Simulation summary

Q: What does r²SCAN give for LaLuO3 (lanthanum lutetium oxide) (space group Pnma)?
A: The bulk modulus is 155 GPa.

Task: estimate the r²SCAN+rVV10 result for Y4As2O (space group I4/mmm).
Answer: net moment 0.00 μB/atom

Q: What does G₀W₀@r²SCAN give for X2-scandium oxyorthosilicate (start: r²SCAN)?
A: The least direct gap by G0W0 from r2SCAN is 7.52 eV and the excess of the least direct gap over the band gap by G0W0 from r2SCAN is 0.02 eV.

Q: What does r²SCAN give for NaI3O8 (space group P-4)?
A: The shear modulus is 12 GPa and the Young's modulus is 29 GPa.

Task: estimate the r²SCAN result for the (101) surface of Ga24ZrSi5O48 (space group P2/m).
Answer: surface energy 0.84 J/m2

Task: estimate the HSE result for Ag2ZnSnTe2Se2 (space group C2).
Answer: computed band gap 0.55 eV

Q: What does r²SCAN give for Os2NbGa (space group Fm-3m)?
A: The density is 15.10 g/cm³, the energy above competing phases is -46 meV/atom, the cohesive energy is 6.64 eV/atom and the states at Fermi level is 0.07 per eV per atom.

Q: What does the study of adsorption in HSE06 (starting from r²SCAN's structures) give for CaCu5In(011) (space group Pnma)?
A: The adsorption energy of COOH by HSE06 is -1.69 eV, the adsorption energy of HCOO by HSE06 is -2.74 eV and the adsorption energy of COOH less that of HCOO by HSE06 is 1.050 eV.

Q: What does RPBE give for Cu2NiO3(001) (space group Pmmn) (slab: large) (remark: relaxed again to a volume 9% larger than its try's)?
A: The adsorption energy of H by RPBE is -0.524 eV.

Q: What does r²SCAN+rVV10 give for the (10-11) surface of alpha-Hg (space group R-3m)?
A: The work function is 4.25 eV.
In the lab, Hg (solid, R-3m) shows a work function of 4.43 eV (polycrystal, 173 K).

Task: estimate the r²SCAN+rVV10 result for Ba15MnP48 (space group P1).
Answer: bulk modulus 44 GPa

Task: estimate the GGA-PBEsol result for Ti3Se4(21-30) (space group P63/m).
Answer: surface energy 0.86 J/m2

Task: estimate the r²SCAN result for MoAlGe (space group P3212).
Answer: energy of the cheapest swap of two unlike atoms 0.28 eV

Q: What does HSE give for AuPS (space group Pnma)?
A: The computed least direct gap is 0.90 eV and the computed band gap with spin-orbit coupling is 0.64 eV.

Task: estimate the HISS result for AgCd32Be7Te40 (space group I-4).
Answer: computed band gap by HISS 0.00 eV

Task: estimate the r²SCAN, against HSE06's band edges result for the Mg self-interstitial (Mg_i) in β-magnesium molybdate (space group C2/m).
Answer: defect's acceptor level, above the valence-band top 4.75 eV and defect's deepest level, from the nearer band edge 1.99 eV

Q: What does r²SCAN give for BaIr2Sb2 (space group P21/m)?
A: The net moment is 0.00 μB/atom.

Task: estimate the r²SCAN result for a neutral O vacancy in SrMoO3 (space group Imma) (O-rich).
Answer: defect formation energy 5.54 eV

Task: estimate the r²SCAN+rVV10 result for ZrAsS (space group Immm).
Answer: density 5.72 g/cm³, energy above competing phases -55 meV/atom, cohesive energy 5.48 eV/atom and states at Fermi level 0.19 per eV per atom

Q: What does QSGW give for Cs2K4Zn2O5 (space group C2/m)?
A: The computed band gap is 5.53 eV.

Q: What does r²SCAN+U give for SrMo4O12 (space group Im-3m)?
A: The density is 4.88 g/cm³, the energy above competing phases is 91 meV/atom and the states at Fermi level is 0.17 per eV per atom.

Task: estimate the r²SCAN result for LaFeNi8Ge4 (space group I4/mcm).
Answer: shear modulus 48 GPa and Young's modulus 131 GPa

Task: estimate the G₀W₀@r²SCAN result for ZrMo2O8 (zirconium molybdate) (space group P-3m1).
Answer: computed excess of the least direct gap over the band gap by G0W0, before the exciton 0.05 eV

Q: What does r²SCAN give for rock-salt vanadium carbide (spin polarization neglected)?
A: The density is 5.87 g/cm³, the cohesive energy is 6.68 eV/atom and the states at Fermi level is 0.537 per eV per atom.
In the lab, VC (Fm-3m) shows a density of 5.8 g/cm³. In the lab, VC (NaCl-type, Fm-3m) shows a cohesive energy of 6.865 eV per atom.